Simulation summary

We ran DFT-r2SCAN on the (100) surface of EuPdTl2 intermetallic (Cmcm) (top layer EuPdTl2, then EuPdTl2) and found that its mean of the two principal surface stresses (tension positive) is 0.7 N/m. When Ba6Pd2Ga (Fmmm) is calculated with r2SCAN+rVV10, the formation energy from the elements is -0.34 eV/atom. We ran DFT-r2SCAN on the (101) surface of Cu3EuPb2Sr2O8 (P4/mmm) (top layer 0.5 O (out of CuO2), then a half-occupied layer of Cu, CuO1.5 (out of CuO2) and O) and found that its workfunction is 4.16 eV. We ran DFT-r2SCAN on the (001) surface of zirconium disilicide (ZrSi2) (Cmcm) (top layer ZrSi2, then ZrSi2) and found that its displacement of surface zirconium atoms away from the middle of the slab is -0.07 Å. When a substitutional As impurity at the S site (AsS) in silver thiophosphate (Ag3PS4) (Pmn2_1) (Wyckoff site 4b, x = 0.22, y = 0.66, z = 0.57) is calculated with r2SCAN with HSE06 band edges (remark: further charges may be stable), the zero-phonon line (ZPL) for hole capture at q = -1 is 1.12 eV, the structural relaxation energy after a defect of charge -1 captures a hole is 0.25 eV, the avg. phonon energy (h⁺ capture at q = -1) is 32 meV, the classical barrier height Eb for nonradiative h⁺ capture at q = -1 is 0.77 eV, the luminescence band maximum for radiative capture of a hole by the defect with charge -1 is 0.87 eV and the free-to-bound emission linewidth at 300 K (hole capture in charge state -1) is 0.28 eV. When a substitutional Mg impurity at the In site (MgIn) in zinc indium aluminum oxide ZnInAlO4 (Cmcm) is calculated with DFT-HSE06 (remark: further charges may be stable), the acceptor ionization energy (−1/0) is 0.68 eV and the charge-state transition level (−1/0) under the CBM is 2.65 eV. We ran r2SCAN+rVV10 on the (110) surface of bismuth indium sulfide Bi3InS6 (Cmc2_1) (top layer S, then Bi, from the bulk band edges) and found that its electron affinity is 4.38 eV. When the barium tin antimonide BaSn2Sb2 (R-3m) is calculated with r2SCAN+rVV10, the formation energy from the elements is -0.44 eV/atom. When the (110) surface of SnHfSrBaO6 (F-43m) (top layer a half-occupied layer of O, then BaSrHfSnO2, from the bulk band edges) is calculated with DFT-r2SCAN, the VBM depth below vacuum is 6.63 eV. When interstitial H in ZnAu2F8 (P21/c) is calculated with r2SCAN with HSE06 band edges, the charge-state transition level (0/+1) referenced to the VBM is 2.04 eV, the donor ionization energy (0/+1) is 1.87 eV, the acceptor ionization energy (−1/0) is 3.67 eV and the charge-state transition level (−1/0) under the CBM is 0.25 eV. We ran DFT-r2SCAN on the (100) surface of calcium nickel silicide CaNiSi2 (Cmcm) (top layer CaNiSi2, then CaNiSi2) and found that its workfunction is 3.62 eV. We ran r2SCAN with HSE06 band edges on a S self-interstitial (S(i)) in zinc-blende beryllium sulfide and found that its zero-phonon transition energy for electron capture by the q = +1 defect is 3.22 eV, its reorganisation energy λ for electron capture by a centre of charge +1 is 0.41 eV, its avg. phonon energy (e⁻ capture at q = +1) is 65 meV, its S (Huang–Rhys, lower bound) for e⁻ capture at q = +1 is 6.3, its configuration-coordinate crossing-point barrier for electron capture by the +1 charge state is 4.81 eV and its peak photon energy emitted if electron capture by the +1 charge state is radiative is 2.81 eV. When the (10-10) surface of zirconium (Zr) (P6_3/mmc) (top layer a half-occupied layer of Zr, then Zr) is calculated with DFT-r2SCAN, the displacement of surface zirconium atoms away from the middle of the slab is -0.33 Å. We ran DFT-r2SCAN on the (021) surface of barium palladium germanide Ba2Pd5Ge4 (Cmce) (top layer Pd, then 4 Ge) and found that its workfunction is 3.80 eV. When a vacancy on the Te sublattice (VTe) in chalcopyrite silver indium telluride is calculated with r2SCAN+rVV10 with HSE06 band edges, the charge-state transition level (0/+2) referenced to the VBM is 0.01 eV and the charge-state transition level (0/+2) under the CBM is 0.98 eV. We ran r2SCAN with HSE06 band edges on a substitutional Sc impurity at the Zr site (ScZr) in t-zirconia and found that its charge-state transition level (−1/+1) referenced to the VBM is 1.39 eV and its charge-state transition level (−1/+1) under the CBM is 4.32 eV.